The (10-10) face of CaPtSn in P-62m, No. 189 (film thickness 19.1 Å) was studied in r2SCAN meta-GGA, where its surface energy equals 0.98 J/m2.
As substituting for Se in KCuSe in P63/mmc (1 in 8) was studied in PET-OMat-S (machine-learned potential), where its substitution energy equals 1.28 eV.
The (1 0 0) face of LaScTiIr₂ in I-4m2, No. 119 (film thickness 4.3 Å) was studied in TM (remark: doubtful: it includes the strain energy of another functional's geometry), where its surface energy equals 1.56 J/m2.
Within r2SCAN meta-GGA, the (11-20) face of MgLaPt₄Al₂ in R-3m, No. 166 (film thickness 8.6 Å) is found to have a work function of 4.16 eV.